DFT results

AlPt5 (C2/m), (100) slab, 22.9 Å slab / r²SCAN+SOC (remark: doubtful: it includes the strain energy of another functional's geometry) / surface energy γ: 1.7 J m⁻²
CuMo5Nb6 (Immm), (001) slab, 20.2 Å slab / PET-OMat-S (machine-learned potential) / surface energy γ: 2.6 J m⁻²
RuTi3 (Immm), (010) slab, 4.4 Å slab / DFT-r2SCAN / surface energy γ: 2.1 J m⁻²
Hf2In3Ti4 (C2/m), (100) slab, 13.8 Å slab / DFT-r2SCAN / surface energy γ: 1.7 J m⁻²
KBaHgSb (F-43m), (110) surface, 5.8 Å film / DFT-HSE06 / surface energy γ: 0.3 J m⁻²
orthorhombic BCr2, (010) slab, 5.5 Å slab / DFT-PBEsol / surface energy γ: 3.9 J m⁻²
Ba2Sr2Zn (I4/mmm), (110) surface, 8.7 Å film / PET-OMAD-S (machine-learned potential) / surface energy γ: 0.3 J m⁻²
CuGaSTe (Cc), (010) slab, 4.0 Å slab / MACE-MPA-0 (machine-learned potential) / surface energy γ: 0.2 J m⁻²
Cu2GePd6 (P-62m), (10-10) slab, 6.3 Å slab / DFT-PBEsol / surface energy γ: 1.7 J m⁻²
TiMo2 (I4/mmm), (110) surface, 6.6 Å film / DFT (LDA) (remark: doubtful: it includes the strain energy of another functional's geometry) / surface energy γ: 3.0 J m⁻²
BaPtSr (P3m1), (11-20) slab, 11.0 Å slab / SevenNet-0 (machine-learned potential) / surface energy γ: 0.3 J m⁻²
AcOPZn (P4/nmm), (100) slab, 14.3 Å slab / DFT-r2SCAN / surface energy γ: 0.9 J m⁻²
AsNiSc2 (Amm2), (010) slab, 3.7 Å slab / DFT-r2SCAN / surface energy γ: 1.6 J m⁻²
GaAlSSe2 (Cc), (010) surface, 17.2 Å film / r²SCAN+SOC (remark: doubtful: it includes the strain energy of another functional's geometry) / surface energy γ: 0.4 J m⁻²
CoCrP2 (P21/m), (001) slab, 5.8 Å slab / PET-OMat-S (machine-learned potential) / surface energy γ: 1.6 J m⁻²
MgTi2Pt2 (P4/mbm), (100) surface, 7.5 Å film / optB88-vdW (remark: doubtful: it includes the strain energy of another functional's geometry) / surface energy γ: 2.2 J m⁻²
Mn5Rh (P-62m), (10-10) surface, 11.3 Å film / OFR2 (remark: doubtful: it includes the strain energy of another functional's geometry) / surface energy γ: 3.3 J m⁻²
ordered LaPd2In0.5Al0.5 (P-3m1), (10-10) slab, 11.7 Å slab / DFT-PBEsol / surface energy γ: 1.5 J m⁻²
Zr2TiRh3 (Immm), (001) surface, 14.6 Å film / DFT-PBEsol / surface energy γ: 1.7 J m⁻²
AlMgPt2 (P4/mmm), (110) slab, 10.2 Å slab / DFT-PBEsol / surface energy γ: 1.6 J m⁻²
CaSSeY (R3m), (11-20) slab, 7.9 Å slab / DFT-HSE06 (remark: doubtful: it includes the strain energy of another functional's geometry) / surface energy γ: 1.0 J m⁻²
Tl4InBr5 (I4/m), (100) surface, 15.5 Å film / vdW-DF3-opt1 (remark: doubtful: it includes the strain energy of another functional's geometry) / surface energy γ: 0.2 J m⁻²
Cs2Cd2OSe2 (C2/m), (010) surface, 8.7 Å film / DFT-r2SCAN / surface energy γ: 0.4 J m⁻²
AlGaPd (I4mm), (100) slab, 6.7 Å slab / DFT-r2SCAN / surface energy γ: 1.2 J m⁻²
CoIr (Pnma), (010) slab, 8.4 Å slab / HISS (remark: doubtful: it includes the strain energy of another functional's geometry) / surface energy γ: 1.3 J m⁻²
AgIn4 (I4/mmm), (110) slab, 9.3 Å slab / r²SCAN+D4 (remark: doubtful: it includes the strain energy of another functional's geometry) / surface energy γ: 0.5 J m⁻²
GeZr2 (I4/mcm), (101) slab, 6.2 Å slab / DFT-PBEsol / surface energy γ: 2.1 J m⁻²
BiO2 (C2/c), (001) slab, 14.6 Å slab / DFT-r2SCAN / surface energy γ: 1.3 J m⁻²
CdO6TeTi (P312), (11-20) slab, 7.7 Å slab / DFT-HSE06 / surface energy γ: 1.1 J m⁻²
B4NiZr (Cmmm), (110) slab, 11.2 Å slab / AM05 (remark: doubtful: it includes the strain energy of another functional's geometry) / surface energy γ: 3.5 J m⁻²
ordered PbS0.2Se0.6Te0.2 (Cm), (010) slab, 4.3 Å slab / DFT-PBEsol / surface energy γ: 0.3 J m⁻²
LaRhSn (P-62m), (10-10) slab, 6.4 Å slab / DFT-HSE06 (remark: doubtful: it includes the strain energy of another functional's geometry) / surface energy γ: 1.1 J m⁻²